compound & symmetry & case & functional & computed direct band gap [eV] \\
\hline
SrSeO4 & I41/a & (001) surface, 9.1 Å film & HSE03 & 5.510 \\